DFT results

- tetragonal CoSn2(101)/fcc Cu(111), lattice match 3: r²SCAN+rVV10 separation work 2.19 J/m^2, shortest nearest-neighbour distance across the interface 2.45 Å, Φ(CoSn2) − Φ(Cu) -0.616 eV